CHC(ads) → CH(ads) + C(ads) on Si-terminated CoSi2(111) by harmonic transition-state theory on rev-vdW-DF2 (remark: this method missed its lab check on barriers) → log10(k1/s⁻¹), forward step, T = 200 °C -6.4, log10(k1/s⁻¹), forward step, T = 300 °C -3.1, log10(k1/s⁻¹), forward step, T = 400 °C -0.7
underdense amorphous InGaZnO4 of density 5.24 g/cm³, O vacancy (charge +1; the missing O was bonded to 2 In and 1 Ga; nearest metals In at 2.4 Å, In at 2.5 Å, Ga at 3.1 Å, Ga at 3.1 Å and In at 3.5 Å) by LAK on r2SCAN geometries (remark: not checked against measurements; a learned potential made the glass; this form is never the stable one in HSE06) → rms width of the whole ESR spectrum from In, Ga and H hyperfine coupling 79.8 mT, overall ESR hyperfine broadening from In, Ga and H nuclei (standard deviation σ, single dominant nucleus excluded) 16.8 mT, PR_spin (fraction of cell, ≈170 atoms) 0.036
wurtzite Al0.75Sc0.25N with Y on 8.33% of the cation sites, (0001) film at -1% biaxial strain, one quasi-random Al32Sc12Y4N48 cell, single domain by r²SCAN (remark: not checked against measurements) → second-order elastic constant C11 300 GPa, second-order elastic constant C12 154 GPa, second-order elastic constant C13 127 GPa, second-order elastic constant C33 244 GPa, second-order elastic constant C44 89 GPa
Si(100)-(2×1), with one H on each dimer atom, butylphosphonic acid adsorbed, 1.18 nm² cell by transition-state theory on r2SCAN+rVV10 (remark: not checked against measurements) → log10 k_des (k_des in s⁻¹) for desorption of the intact molecule at 150 °C 11.8
electron-impact fragmentation of AlH(NH2)2 gas into the cation Al(NH2)2⁺ and the atomic anion H⁻ by B2GP-PLYP-D3(BJ)//ωB97X-D3(BJ) (remark: not checked against measurements) → 0 K thermochemical limit for the reaction 9.74 eV
gas-phase dissociation EtCOMe⁺ → CH3CO + C2H5⁺, parent molecule: 2-butanone by ωB97M-V//ωB97X-D3(BJ) (remark: not checked against measurements) → energy of dissociation at 0 K 2.14 eV
the gas-phase dissociative ionization e⁻ + TaF5(OH2) → TaF5 + H2O⁺ + 2 e⁻ by ωB97M-V//ωB97X-D3(BJ) (remark: not checked against measurements) → 0 K thermochemical limit for the reaction 13.40 eV
gas-phase dissociative electron attachment e⁻ + MoMe → Mo⁻ + CH3 by B2GP-PLYP-D3(BJ)//ωB97X-D3(BJ) (remark: not checked against measurements) → 0 K thermochemical limit for the reaction 1.53 eV
atomic S adsorbed on bare NiSi(010), in the setting Pnma, whose b is the shortest axis, coverage 0.89 per nm² by rev-vdW-DF2 (remark: not checked against measurements; the thin slab distorts; the surface is metastable, as it has a lower form; a bond of the surface opens) → adsorption energy, defined as E(adsorbate/surface) − E(surface) − E(free adsorbate) -5.17 eV
Ba3Ge5 (space group Cmcm), r2SCAN structure, axes b < a < c by PBEsol + Boltzmann transport with a constant mean free path (remark: the same calculation in r2SCAN missed its lab check) → nH(295 K) from the magnitude of the mean Hall coefficient 2.35 ×10²² cm⁻³, Hall mobility μH at 295 K per nanometer of mean free path 0.730 cm²/Vs
cyclopentadiene molecule adsorbed on the (111) face of iridium by r2SCAN+rVV10//rev-vdW-DF2 (remark: the same calculation in rev-vdW-DF2 missed its lab check on binding energies) → harmonic ΔG_ads at 200 °C, 10 Pa -1.43 eV, harmonic ΔG_ads at 300 °C, 10 Pa -1.14 eV, harmonic ΔG_ads at 400 °C, 10 Pa -0.85 eV
conversion of adsorbed CH2CHCH2O and adsorbed oxygen into adsorbed CH2CHCHO and adsorbed OH on Ru(0001) by rev-vdW-DF2 (remark: not checked against measurements) → reaction energy relative to isolated adsorbed species, without coadsorbate interactions 0.31 eV